Computed values

Formula & Case & Method & Bond distance from molybdenum to the nearest carboxyl oxygen of the ligand [Å] & Longest Mo–O(carboxyl) bond length [Å] & Shortest Mo–oxo bond length [Å] & Longest bond length from Mo to oxo [Å] \\
\hline
[MoO₂(C₂HO₄)₂(C₂O₄)]2- in aqueous media & distorted octahedral, singlet, ligand bound by 4 carboxyl O, protonated at carboxyl O ×2; ligand, in any protonation state: oxalate & B3LYP-D4/C-PCM with no outer waters & 1.997 & 2.249 & 1.694 & 1.702 \\